Calculated properties

## monoclinic MgZnO<sub>2</sub> [Cm, #8], Cm-ordered, unlike-pair fraction 50%
PBEsol results
volume: 11.9 Å³/atom

## InGaAsP [P1]
HSE03 results
remark: doubtful: it includes the strain energy of another functional's geometry
energy relative to the Pmc21 order: 15.98 meV/atom